{"formula": "SnBrF3", "sg": "P4/nmm", "xc": "rev-vdW-DF2", "ΔE vs. competing phases [meV per atom]": -3}
{"formula": "Li2GeTe2", "sg": "P-3m1", "xc": "r2SCAN+rVV10", "volume per atom [Å3/atom]": 24.1}
{"formula": "Y2PtCu", "sg": "Fm-3m", "xc": "r2SCAN", "bandwidth of hyperbolic dispersion [eV]": 0.00, "CIELAB chroma": 17, "perceptual lightness L*": 67, "colour coordinate a*": 11, "b* component in CIE L*a*b* color space": 13, "smallest eigenvalue of the plasma frequency tensor [eV]": 5.28}
{"formula": "AgScS2", "sg": "I41md", "xc": "r2SCAN", "magnetization M [μ_B/atom]": 0.00}
{"formula": "LaLu5Ru2Rh2", "sg": "Cm", "xc": "r2SCAN", "magnetization M [μ_B/atom]": 0.00}
{"formula": "PdCd2", "sg": "Pnma", "xc": "r2SCAN, from the optical spectrum", "free-carrier plasma frequency ω_p [eV]": 6.52}
{"formula": "Ba2Rh3Ir", "sg": "R-3m", "xc": "r2SCAN+rVV10", "theoretical energy band gap [eV]": 0.00}
{"formula": "LaLuF6", "sg": "P-6", "xc": "r2SCAN", "magnetization M [μ_B/atom]": 0.00}
{"formula": "RbLuO2", "sg": "R-3m", "xc": "r2SCAN", "magnetization M [μ_B/atom]": 0.00}
{"formula": "LiRhIn2", "sg": "Fm-3m", "xc": "r2SCAN", "ρ(300 K) for 8 nm × 8 nm wire from r2SCAN [micro-ohm cm]": 20.5}
{"formula": "NiCr2Se2S2", "sg": "C2/m", "xc": "r2SCAN+rVV10", "m_h* along the heaviest direction [mₑ]": 2.02, "splitting between the top two valence bands at the VBM [eV]": 0.41, "minimum interband spacing to the next-higher band over near-edge electron states [eV]": 0.49, "smallest energy separation to the next band among states near the valence band maximum [eV]": 0.22}
{"formula": "Na4SrAs2", "sg": "R-3m", "xc": "r2SCAN+rVV10", "theoretical E_P at the smallest direct gap [eV]": 3.35, "theoretical absorption onset relative to the band gap [eV]": 0.10}
{"formula": "Na6As2S7", "sg": "R3", "xc": "G0W0 from r2SCAN", "lowest direct r2SCAN+G0W0 bandgap [eV]": 3.72, "difference between the direct and fundamental band gaps (G0W0 from r2SCAN) [eV]": 0.00}
{"formula": "La3Si2I2", "sg": "Immm", "xc": "r2SCAN+rVV10", "degree of current spin polarization (negative when minority-spin dominated) [%]": 0.0, "rms electron velocity at the Fermi level [10⁵ m/s]": 5.08, "minimum plasma frequency over all directions [eV]": 0.33, "product of bulk resistivity and electron mean free path [10⁻¹⁶ Ω m²]": 54.0, "minimum ρλ over the transport axes [10⁻¹⁶ Ω m²]": 24.4, "maximum plasma frequency [eV]": 3.24}
{"formula": "Mo3RuP2", "sg": "Pmc21", "xc": "r2SCAN", "magnetization M [μ_B/atom]": 0.00}
{"formula": "TiTaRu2", "sg": "R-3m", "xc": "linear response in r2SCAN", "electron-phonon coupling constant λ": 0.89}
{"formula": "Th3Pd5", "sg": "P-62m", "xc": "r2SCAN", "electron velocity at the Fermi level [10⁵ m/s]": 4.18}
{"formula": "HfRh2Zn", "sg": "Fm-3m", "xc": "r2SCAN", "average interband ε_2 from 800 to 2500 nm": 44.4, "⟨σ_abs⟩/V over the 700–1350 nm band for a small sphere in H₂O [μm² per μm³]": 4.2, "⟨σ_abs⟩/V over the 400–700 nm band for a small sphere in H₂O [μm² per μm³]": 15.7}
{"formula": "pyrophanite (MnTiO3)", "sg": "R-3", "xc": "r2SCAN+U", "heat of formation [eV per atom]": -2.84, "lab value": "formation enthalpy -1358.5 kJ/mol, or -2.8161 eV/atom (298 K)"}
{"formula": "Ba2O(CN2)", "sg": "R-3m", "xc": "HSE06+D3", "theoretical energy band gap [eV]": 4.10}
{"formula": "CsRhSb", "sg": "P4/nmm", "xc": "phonons alone in r2SCAN, at 300 K", "electron MFP at 300 K from r²SCAN [nm]": 8.5}
{"formula": "Cs4MoRe2O12", "sg": "I-42d", "xc": "r2SCAN", "magnetization M [μ_B/atom]": 0.00}
{"formula": "Ca6Tl5F2", "sg": "I4/mmm", "xc": "PBE", "range of the plasma energy ħω_p over all directions (highest minus lowest) [eV]": 5.40}
{"formula": "HgInGaSe2", "sg": "P3m1", "xc": "HSE06", "theoretical smallest valence-to-conduction band separation at the same k-point [eV]": 1.45}